rhenium manganese hydride (ReMn$_3$H$_2$) in P$\bar{3}$m1 (non-spin-polarized) was studied in GGA-PBE, where its volume equals 8.5 Å³/atom.
Within r2SCAN+rVV10, molybdenum(VI) oxide in Cmcm (non-spin-polarized) is found to have a shear modulus of 52.8 GPa and a Young's modulus of 137 GPa.
Within r²SCAN, lutetium iridium selenide (LuIrSe$_3$) in Pnma is found to have a net moment of 0.00 μB/atom.
EuGaHF$_4$ in P4/nmm was studied in r2SCAN+rVV10, where its energy of formation equals -2.82 eV/atom.
tetragonal silver thiogallate was studied in r²SCAN, where its electronic permittivity by r2SCAN equals 6.21. As measured, it has an electronic permittivity of 5.7 (chalcopyrite).
sodium thallium sulfide (NaTlS$_2$) in Pna2$_1$ was studied in r²SCAN, where its net moment equals 0.00 μB/atom.
Within r2SCAN+U, rhombohedral magnesium manganese tungsten oxide Mg2MnWO6 in R3 is found to have a volume of 10.8 Å³/atom.
NbSeS in P-6m2 was studied in optB86b-vdW, where its net moment equals 0.00 μB/atom.